- HfCo2Ga (Pm-3m, No. 221): DFT (PBEsol) energy per atom referenced to the Fm-3m atomic arrangement 105.6 meV/atom
- TiCu2Al (Pm-3m, No. 221): BEEF-vdW (remark: doubtful: it includes the strain energy of another functional's geometry) energy per atom referenced to the Fm-3m atomic arrangement 101.1 meV/atom
- Ba2MgWO6 (P4/mmm, No. 123), P4/mmm ordered phase, 67% dissimilar pairs: DFT (PBEsol) energy per atom referenced to the Fm-3m atomic arrangement 94.17 meV/atom
- HfFe2Al (P4/mmm, No. 123), P4/mmm ordered phase, 67% dissimilar pairs: PET-OMat-S (machine-learned potential) energy per atom referenced to the Fm-3m atomic arrangement 17.16 meV/atom
- Fe6AlSnC2 (P4/mmm, No. 123), P4/mmm ordered phase, 33% dissimilar pairs: PET-OMat-S (machine-learned potential) energy per atom referenced to the Fm-3m atomic arrangement -6.757 meV/atom
- Ir2HgGa (P42/mmc, No. 131): r2SCAN meta-GGA (remark: doubtful: two programs disagree under PBEsol) energy per atom referenced to the Fm-3m atomic arrangement -73.69 meV/atom
- YPd2Bi (Pm-3m, No. 221): r2SCAN meta-GGA energy per atom referenced to the Fm-3m atomic arrangement 115.6 meV/atom
- Ba2InBiO6 (P4/mmm, No. 123), P4/mmm ordered phase, 67% dissimilar pairs: DFT-LDA (remark: doubtful: it includes the strain energy of another functional's geometry) energy per atom referenced to the Fm-3m atomic arrangement 16.16 meV/atom
- MgZrNi2 (P4/mmm, No. 123), P4/mmm ordered phase, 67% dissimilar pairs: RPA@r²SCAN energy per atom referenced to the Fm-3m atomic arrangement 77.22 meV/atom
- Sr2TiRuO6 (P4/mmm, No. 123), P4/mmm ordered phase, 67% dissimilar pairs: mBEEF (remark: doubtful: it includes the strain energy of another functional's geometry) energy per atom referenced to the Fm-3m atomic arrangement 19.95 meV/atom
- AgSbH6 (P4/mmm, No. 123), P4/mmm ordered phase, 67% dissimilar pairs: MS2 (remark: doubtful: it includes the strain energy of another functional's geometry) energy per atom referenced to the Fm-3m atomic arrangement 39.57 meV/atom
- Ba2RuFeO6 (P4/mmm), P4/mmm order with 33% unlike pairs: DFT (PBEsol) (remark: doubtful) energy per atom referenced to the Fm-3m atomic arrangement -12.87 meV/atom
- Ti2MnFe (P4/mmm, No. 123), P4/mmm ordered phase, 67% dissimilar pairs: PET-OMat-S (machine-learned potential) energy per atom referenced to the Fm-3m atomic arrangement -2.265 meV/atom
- Sr2AgBi (P4/mmm, No. 123), P4/mmm ordered phase, 67% dissimilar pairs: PET-OMat-S (machine-learned potential) energy per atom referenced to the Fm-3m atomic arrangement 47.36 meV/atom
- CeLi2In (P4/mmm, No. 123), P4/mmm ordered phase, 33% dissimilar pairs: PET-OMat-S (machine-learned potential) energy per atom referenced to the Fm-3m atomic arrangement 176.2 meV/atom
- MnCo2Al (P42/mmc): mBEEF (remark: doubtful: it includes the strain energy of another functional's geometry) energy per atom referenced to the Fm-3m atomic arrangement 46.15 meV/atom
- Ba2ScSnO6 (P4/mmm, No. 123), P4/mmm ordered phase, 33% dissimilar pairs: PET-OMat-S (machine-learned potential) energy per atom referenced to the Fm-3m atomic arrangement 18.38 meV/atom
- Rh2AgGe (Pm-3m, No. 221): HSE06 hybrid DFT (remark: doubtful: it includes the strain energy of another functional's geometry) energy per atom referenced to the Fm-3m atomic arrangement -54.14 meV/atom
- ordered Ca3Sn0.5Si0.5O (P4/mmm, No. 123), P4/mmm ordered phase, 67% dissimilar pairs: DFT (PBEsol) energy per atom referenced to the Fm-3m atomic arrangement -2.482 meV/atom
- HfAgF6 (P4/mmm, No. 123), P4/mmm ordered phase, 33% dissimilar pairs: r2SCAN meta-GGA (remark: doubtful: it includes the strain energy of another functional's geometry) energy per atom referenced to the Fm-3m atomic arrangement 70.51 meV/atom